Calculated properties

According to r²SCAN+U, Na$_{2}$CrO$_{4}$ (space group Cmcm) has a total magnetic moment per atom of 0.00 μ_B/atom. According to r2SCAN meta-GGA, Sr$_{4}$Fe$_{4}$O$_{11}$ (space group Cmmm) has a mass per unit volume of 5.50 g cm⁻³, an energy above the convex hull of competing phases of 26 meV per atom, an energy of cohesion of 5.33 eV per atom and a Fermi-level density of states of 0.10 per eV per atom. According to r²SCAN+U, ZnFe$_{5}$O$_{8}$ (space group F$\bar{4}$3m) has an E$_{form}$ of -1.67 eV per atom. According to GGA-PBE, TiVO$_{4}$ (space group I4$_{1}$md) has a mass per unit volume of 4.34 g cm⁻³, an energy above the convex hull of competing phases of 41 meV per atom, an energy of cohesion of 6.52 eV per atom and a Fermi-level density of states of 0.30 per eV per atom.